Calculated properties

[HSE06] Be₃Fe₄Si₃O₁₂Se (P2): max abs(m) in Fe atomic spheres = 3.37 μB